DFT results

IrTi4C2 (Cmcm, No. 63) / DFT-r2SCAN / ρλ figure of merit along the worst transport axis 39.0 ×10⁻¹⁶ Ω m²
Cu5Pt5La2 (Pmmm, No. 47) / DFT-r2SCAN / ρλ figure of merit along the worst transport axis 21.0 ×10⁻¹⁶ Ω m²